r2SCAN gives B at a vacancy trap on the N sublattice of ZrN (No. 225) (B coordinated by 6 Zr, vacancy formation energy included, referenced to α-rhombohedral B and elemental N) (remark: not checked against measurements) a heat of solution without zero-point correction of 2.22 eV.
RPBE on r²SCAN geometries gives lithium in an interstitial position (Li_i) in TiC (No. 225) (remark: not checked against measurements) a solution energy of Li relative to bulk Li of 3.81 eV.
r²SCAN+rVV10 on rescaled r²SCAN geometries gives S at a vacancy trap on the Al sublattice of NbAl3 (No. 139) (symmetry-distinct Al site of lowest energy, 4 S–Nb and 8 S–Al contacts, vacancy creation included, S2 gas and elemental Al as reservoirs) (remark: not checked against measurements) a heat of solution without zero-point correction of 1.04 eV and a zero-point-corrected dissolution energy (zero-point term from r²SCAN) of 1.06 eV.
RPBE on r²SCAN geometries predicts that an extra La atom in amorphous TiSi (relaxed from the largest voids, mean over sites) (remark: not checked against measurements; a learned potential made the glass) has a solution energy relative to bulk La of 0.82 eV.
optB86b-vdW on r²SCAN geometries gives Bi on C's site in NbC (Fm-3m) (rich limits set by the pure elements or spontaneous vacancies, ignoring other compounds) (remark: not checked against measurements) a dissolution energy of Bi from bulk Bi (Nb-rich) of 8.63 eV and a dissolution energy of Bi from bulk Bi (C-rich) of 8.76 eV.
RPBE on r²SCAN geometries predicts that sodium in an interstitial position (Na_i) in TaN (No. 187) (remark: not checked against measurements; a structure wasn't relaxed in its final electronic state) has a solution energy of Na relative to bulk Na of 11.07 eV.
PBEsol on r²SCAN geometries predicts that a gallium dopant on a titanium site (Ga_Ti) in Ti2N (No. 136) (remark: not checked against measurements) has a Ga impurity formation energy, referenced to bulk Ga and bulk Ti of 3.10 eV.
DD-PBE0 on r²SCAN geometries gives interstitial Mo in a-SiCN:H with 21 at.% H (q = +1, midgap Fermi level, mean over the most stable site in each supercell) (remark: not checked against measurements; the glass is a bond-switching model; the guest binds to a flaw of the glass in some cells; the glass settled further in some cells) a dissolution energy with respect to a free Mo atom of -3.93 eV.
r2SCAN predicts that interstitially incorporated Bi in amorphous W36Si14N50 (initially placed in the largest voids and relaxed, averaged over sites) (remark: not checked against measurements; a learned potential made the glass; an estimate, as the glass settled further at some sites; the glass settled further at some sites) has a solution energy relative to bulk Bi of 1.59 eV.
RPBE on r²SCAN geometries gives interstitially incorporated Y in amorphous Ti42Si8N50 (initially placed in the largest voids and relaxed, averaged over sites) (remark: not checked against measurements; a learned potential made the glass; the glass settled further at some sites) a solution energy relative to bulk Y of -1.23 eV.
r2SCAN predicts that Br trapped at a vacancy of Pt in PtAl2 (Fm-3m) (Br next to 8 Al, including the vacancy's formation, Br taken from Br2 gas, removed Pt referred to the pure element) (remark: not checked against measurements) has a heat of solution without zero-point correction of 2.54 eV and a heat of solution with zero-point correction of 2.55 eV.
RPBE on r²SCAN geometries gives magnesium in an interstitial position (Mg_i) in TiB2 (No. 191) (remark: not checked against measurements; may not be converged with the cell's size; it pushes an atom of B off its site) a solution energy of Mg relative to bulk Mg of 11.50 eV.
HSE06 on r²SCAN geometries predicts that an extra W atom in amorphous HfAl2O5 (charge +2, Fermi level at mid-gap, mean over cells' lowest sites) (remark: not checked against measurements; a learned potential made the glass) has a dissolution energy with respect to a free W atom of -4.71 eV.
optB86b-vdW on r²SCAN geometries predicts that Zn on N's site in VN (P-6m2) (remark: not checked against measurements; a structure wasn't relaxed in its final electronic state) has a dissolution energy of Zn with bulk Zn and N2 as reference states of 9.27 eV.
PBEsol on r²SCAN geometries gives interstitially incorporated Mo in amorphous MgSiO3 (charge state 0, ground-state site in each structural model, averaged over models) (remark: not checked against measurements; a learned potential made the glass) a solution energy relative to bulk Mo of 4.81 eV and a dissolution energy with respect to a free Mo atom of -2.30 eV.
RPBE on r²SCAN geometries gives molybdenum in an interstitial position (Mo_i) in Ta2AlC (No. 194) (remark: not checked against measurements) a solution energy of Mo relative to bulk Mo of 2.67 eV.